First-principles data

B2GP-PLYP-D3(BJ)//ωB97X-D3(BJ) gives the gas-phase dissociative ionization e⁻ + SiCl(NMe2)2 → SiCl(NMe2)⁺ + NMe2 + 2 e⁻ (remark: not checked against measurements) a thermodynamic energy threshold E_thr at 0 K of 10.43 eV.
B2GP-PLYP-D3(BJ)//ωB97X-D3(BJ) predicts that the gas-phase dissociative ionization e⁻ + Al(NEtMe)3 → Al(NEtMe)2⁺ + NEtMe + 2 e⁻ (remark: not checked against measurements) has a thermodynamic energy threshold E_thr at 0 K of 9.60 eV.
CCSD(T)//ωB97X-D3(BJ) gives the gas-phase dissociative ionization e⁻ + Sb(iPr)Cl2 → SbCl2 + iPr⁺ + 2 e⁻ (remark: not checked against measurements) a thermodynamic energy threshold E_thr at 0 K of 9.75 eV.
PBE0-D3(BJ)//ωB97X-D3(BJ) predicts that the gas-phase dissociative ionization e⁻ + ZnMe(NHtBu) → ZnMe + NHtBu⁺ (rearranged) + 2 e⁻ (remark: not checked against measurements) has a thermodynamic energy threshold E_thr at 0 K of 8.15 eV.
PBE0-D3(BJ)//ωB97X-D3(BJ) predicts that the gas-phase dissociative electron attachment e⁻ + SiH2(SH) → SiH2⁻ + SH (remark: not checked against measurements) has a thermodynamic energy threshold E_thr at 0 K of 1.82 eV.
PBE0-D3(BJ)//ωB97X-D3(BJ) gives the gas-phase dissociative ionization e⁻ + SiCpF2 → SiF2 + Cp⁺ + 2 e⁻ (remark: not checked against measurements) a thermodynamic energy threshold E_thr at 0 K of 9.41 eV.
ωB97M-V//ωB97X-D3(BJ) gives the gas-phase ion-pair formation e⁻ + TiCl3(acac) → TiCl3⁻ + acac⁺ (rearranged) + e⁻ (acac: acetylacetonato) (remark: not checked against measurements; far from the other functionals) a thermodynamic energy threshold E_thr at 0 K of 9.69 eV.
PBE0-D3(BJ)//ωB97X-D3(BJ) gives the gas-phase dissociative electron attachment e⁻ + InMe2(NH3) → InMe2⁻ + NH3 (remark: not checked against measurements) a thermodynamic energy threshold E_thr at 0 K of -0.66 eV.
r²SCAN-D4//ωB97X-D3(BJ) predicts that the gas-phase dissociative ionization e⁻ + MgFCl → MgCl + F⁺ + 2 e⁻ (remark: not checked against measurements) has a thermodynamic energy threshold E_thr at 0 K of 23.38 eV.
r²SCAN-D4//ωB97X-D3(BJ) gives the gas-phase ion-pair formation e⁻ + TaCl4(SMe) → TaCl3(SMe)⁺ + Cl⁻ + e⁻ (remark: not checked against measurements) a thermodynamic energy threshold E_thr at 0 K of 7.00 eV.
r²SCAN-D4//ωB97X-D3(BJ) predicts that the gas-phase dissociative ionization e⁻ + IO2 → IO⁺ + O + 2 e⁻ (remark: not checked against measurements) has a thermodynamic energy threshold E_thr at 0 K of 12.29 eV.
PBE0-D3(BJ)//ωB97X-D3(BJ) predicts that the gas-phase dissociative ionization e⁻ + AgCl(CO) → AgCl + CO⁺ + 2 e⁻ (remark: not checked against measurements) has a thermodynamic energy threshold E_thr at 0 K of 15.16 eV.
CCSD(T)//ωB97X-D3(BJ) predicts that the gas-phase dissociative electron attachment e⁻ + SiMe(CF3) → SiMe + CF3⁻ (remark: not checked against measurements) has a thermodynamic energy threshold E_thr at 0 K of 1.39 eV.
PBE0-D3(BJ)//ωB97X-D3(BJ) gives the gas-phase dissociative electron attachment e⁻ + Ru(CO)4(PMe3) → Ru(CO)3(PMe3)⁻ + CO (remark: not checked against measurements) a thermodynamic energy threshold E_thr at 0 K of 0.38 eV.
B2GP-PLYP-D3(BJ)//ωB97X-D3(BJ) gives the gas-phase electron-impact dissociative ionization e + GeOF2 → GeF2⁺ + O + 2e (remark: not checked against measurements) a thermodynamic energy threshold E_thr at 0 K of 14.45 eV.
CCSD(T)//ωB97X-D3(BJ) predicts that the gas-phase dissociative ionization e⁻ + HfOF → HfF⁺ + O + 2 e⁻ (remark: not checked against measurements) has a thermodynamic energy threshold E_thr at 0 K of 14.42 eV.